According to PET-OMat-S+D3(BJ) (machine-learned potential), a neutral Te interstitial in Cd5Zn3Se6Te2 (R3m) (48-atom cell, from the pure elements) has an E_f of 1.30 eV.
According to MS-PBEl, neutral Pd_Au in Pd6AuZn (P4/mmm) (32-atom supercell, elemental reference states) (remark: doubtful: it includes the strain energy of another functional's geometry) has an E_f of 0.20 eV.